Simulation summary

compound & space group & case & method & remark & result \\
\hline
4H-SiC & - & C–F defect pair ($\mathrm{C_{Si}}$–$\mathrm{F_{C}}$), 4H polytype, charge 0, spin 1/2, on the hexagonal site of Si and the quasi-cubic site of C, about Cs symmetry, nucleus: Si with 4 C at 1.87 to 2.00 Å, 3.22 Å from the atom with the most spin & PBEsol on HSE06 geometries & the isotropic part lacks core polarization & isotropic hyperfine constant a(²⁹Si) -66.8 MHz; anisotropic ²⁹Si hyperfine constant b (A∥ = a + 2b) -7.08 MHz \\
vapor-phase reaction MeCpPtMe3 + AlCl₃ ⟶ MeCpPtMe2Cl + Al(CH₃)Cl₂ & - & - & ωB97X-D3(BJ) & - & entropy change of the reaction at 298 K and 1 bar 16.5 J/(mol K) \\
rutile TiO2 & P42/mnm & F on O's site next to F on O's site, charge 0, spin 1, about C2 symmetry, nucleus: Ti with 6 O at 1.91 to 2.00 Å, 3.56 Å from the atom with the most spin, mean of 2 alike & r²SCAN on HSE06 geometries & hardly checked against measurements for such a metal; the orbital term is left out, and may be large; in a test radical the isotropic part was over 25% off the all-electron value & ⁴⁷Ti anisotropic hyperfine coupling b (A∥ = a + 2b) -0.19 MHz \\
monoclinic HfO2 & P21/c & Sn on Hf's site next to W on Hf's site, charge 0, spin 1, about C1 symmetry, nucleus: W with 7 O at 2.02 to 2.19 Å, part of the defect and with the most spin & DD-PBE0 on HSE06 geometries & transition-metal guests' couplings missed their lab check; much of the isotropic part may be the PAW potential's error; the PAW potential made test molecules' isotropic parts too large; the orbital term is left out, and may be large; the isotropic part lacks core polarization & isotropic hyperfine parameter a for ¹⁸³W -195 MHz \\